Computed values

| Crystal | Symmetry | System | Method | Result |
|---|---|---|---|---|
| In5P4As | C2/m | neutral In vacancy (site 1 of 3), 30-atom cell | PBEsol | mean density of states in a window of roughly ±0.4 eV centred on EF 0.532 states/eV per atom |
| orthorhombic VCl2I | Amm2, orthorhombic | vanadium-site Hf (Hf_V), 1-in-8 replacement | rVV10 | mean density of states in a window of roughly ±0.4 eV centred on EF 0.544 states/eV per atom; DOS spin polarization near EF 90.43 %; net spin magnetisation per cell 15 Bohr magnetons; largest atomic spin magnetic moment 2.037 Bohr magnetons |
| triclinic ordered Si3.5Ge1.5C2 | P1, triclinic | C-site N (N_C) (site 1 of 4), 1-in-8 replacement | PBEsol | mean density of states in a window of roughly ±0.4 eV centred on EF 0.170 states/eV per atom |
| ZrCd | P4/nmm | neutral Cd vacancy, 36-atom cell | r2SCAN | mean density of states in a window of roughly ±0.4 eV centred on EF 0.700 states/eV per atom |